{"formula": "InGa2N2As", "sg": "P3m1", "case": "+1.2% biaxial strain in the (10-10) plane", "xc": "r²SCAN", "density of states N(E) averaged over approximately EF ± 0.2 eV [states/eV per atom]": 0.089, "energy relative to the unstrained structure [meV/atom]": 3.172, "mean biaxial stress (tension positive) [GPa]": 2.531}
{"formula": "epsilon-Ag3Sn", "sg": "Pmmn", "case": "-2% biaxial strain in the (001) plane", "xc": "SCAN+rVV10", "density of states N(E) averaged over approximately EF ± 0.2 eV [states/eV per atom]": 0.267, "energy relative to the unstrained structure [meV/atom]": 8.669, "mean biaxial stress (tension positive) [GPa]": -3.162}
{"formula": "TiNi2Al3", "sg": "P4/mmm", "case": "on the lattice of CoNi2Al3", "xc": "MS-PBEl", "density of states N(E) averaged over approximately EF ± 0.2 eV [states/eV per atom]": 0.434}
{"formula": "MgNi2Al", "sg": "P4/mmm", "case": "+2.25% uniaxial strain along [110], other dimensions held", "xc": "PBEsol", "density of states N(E) averaged over approximately EF ± 0.2 eV [states/eV per atom]": 0.548, "average vF [10⁵ m/s]": 4.901, "energy relative to the unstrained structure [meV/atom]": 4.275, "uniaxial tensile stress (negative in compression) [GPa]": 4.783}